{"formula": "CH₂C(CH₂)NCCH₂* dissociation into CH₂CNCCH₂* and CH₂* on the Co/Si-terminated CoSi₂(110) surface", "xc": "RPBE//rev-vdW-DF2", "remark": "not checked against measurements", "ΔE_rxn (species adsorbed separately) [eV]": -0.11}
{"formula": "the reaction Al(iPr-amd)Cl* → AlCl* + iPr-amd* on Al-terminated NiAl(100)", "case": "iPr-amd: N,N'-diisopropylacetamidinate", "xc": "rev-vdW-DF2", "remark": "this method puts whole depositions too far uphill", "ΔE_rxn (species adsorbed separately) [eV]": -0.30}
{"formula": "reaction Al(CH3CH(CH2)CH3)(dmap)* → Al(dmap)* + CH3CH(CH2)CH3* on Al/Cu-terminated θ-CuAl2(101)", "case": "dmap: 1-dimethylamino-2-propoxide", "xc": "rev-vdW-DF2", "remark": "this method puts whole depositions too far uphill", "ΔE_rxn (species adsorbed separately) [eV]": 0.13}
{"formula": "loss of the cyclo-CCHCHCHCH ligand from Ir(cyclo-CCHCHCHCH)(C₂H₄)₂* to the Ir(100) surface, leaving Ir(C₂H₄)₂*", "xc": "optB88-vdW//rev-vdW-DF2", "remark": "this method puts whole depositions too far uphill; an adsorbate's ring lies on the surface, and has nearly left its metal; a bond is so stretched that an adsorbate may be little more than its pieces", "ΔE_rxn (species adsorbed separately) [eV]": -0.12}